First-principles data

NbPtRu₂ in Fm3̄m by DFT-PBEsol (remark: doubtful: the cell is unstable against strain in DFT) => elastic constant C11 177.5 GPa, elastic constant C12 329.4 GPa, elastic constant C44 154.0 GPa
NaCu4Se3 in P4/mmm by PET-OMAD-S (machine-learned potential) => elastic constant C11 67.31 GPa, elastic constant C12 33.19 GPa, elastic constant C13 40.44 GPa, elastic constant C33 64.42 GPa, elastic constant C44 -3.60 GPa
Ag₃Ni₃Sn₂ in R3m by MACE-MPA-0 (machine-learned potential) => elastic constant C11 153.7 GPa, elastic constant C12 97.34 GPa, elastic constant C13 80.22 GPa, elastic constant C33 129.3 GPa, elastic constant C44 -3.82 GPa
Bi₈SSe₃ in P3m1 by GFN1-xTB (tight binding) (remark: doubtful: it relaxed to a cell whose proportions differ from the given one's by over 8%) => elastic constant C11 99.74 GPa, elastic constant C12 89.25 GPa, elastic constant C13 81.41 GPa, elastic constant C33 97.55 GPa, elastic constant C44 -50.26 GPa
AsGaN₂ in P3m1 by MACE-MPA-0 (machine-learned potential) => elastic constant C11 179.0 GPa, elastic constant C12 108.9 GPa, elastic constant C13 10.70 GPa, elastic constant C33 45.20 GPa, elastic constant C44 -14.45 GPa
SnO2 in P42/nmc by DFT-PBEsol (remark: doubtful: the cell is unstable against strain in DFT) => elastic constant C11 274.2 GPa, elastic constant C12 249.7 GPa, elastic constant C13 75.97 GPa, elastic constant C33 211.3 GPa, elastic constant C44 -16.16 GPa
Cu2S in Pn-3m by DFT (LDA) => elastic constant C11 82.68 GPa, elastic constant C12 82.80 GPa, elastic constant C44 -2.20 GPa
O₂Ti in Fm3̄m, keeping the HfO₂ lattice by PET-MAD-S 1.6 (machine-learned potential) => elastic constant C11 420.6 GPa, elastic constant C12 -11.54 GPa, elastic constant C44 -2.25 GPa
AlCo₂Mo in Fm3̄m by MACE-MPA-0 (machine-learned potential) => elastic constant C11 236.6 GPa, elastic constant C12 239.2 GPa, elastic constant C44 88.60 GPa
CoNi₂Ru in F4̄3m by SevenNet-l3i5 (machine-learned potential) => elastic constant C11 192.1 GPa, elastic constant C12 244.6 GPa, elastic constant C44 143.1 GPa
CdPd₂ in P6₃/mmc by PET-MAD-S 1.6 (machine-learned potential) => elastic constant C11 159.8 GPa, elastic constant C12 113.0 GPa, elastic constant C13 92.42 GPa, elastic constant C33 180.9 GPa, elastic constant C44 -39.90 GPa
InAuSb2 in P3m1 by PET-OMAD-S (machine-learned potential) => elastic constant C11 44.23 GPa, elastic constant C12 47.08 GPa, elastic constant C13 51.28 GPa, elastic constant C33 83.15 GPa, elastic constant C44 6.36 GPa
PbSe in F-43m by PET-MAD-S 1.6 (machine-learned potential) (remark: doubtful: the cell is unstable against strain in DFT) => elastic constant C11 32.98 GPa, elastic constant C12 29.79 GPa, elastic constant C44 -3.45 GPa
face-centered cubic Ta by DFT (LDA) (remark: doubtful: the cell is unstable against strain in DFT) => elastic constant C11 101.4 GPa, elastic constant C12 288.3 GPa, elastic constant C44 30.17 GPa
BaBeTe₂ in R3̄m by MACE-MPA-0 (machine-learned potential) (remark: doubtful: the cell is unstable against strain in DFT) => elastic constant C11 33.65 GPa, elastic constant C12 49.41 GPa, elastic constant C13 30.07 GPa, elastic constant C33 96.55 GPa, elastic constant C44 11.16 GPa
C₄ThZn₄ in I4/m by DFT-r2SCAN (remark: doubtful: the cell is unstable against strain in DFT) => elastic constant C11 159.0 GPa, elastic constant C12 130.6 GPa, elastic constant C13 112.1 GPa, elastic constant C33 239.8 GPa, elastic constant C44 6.54 GPa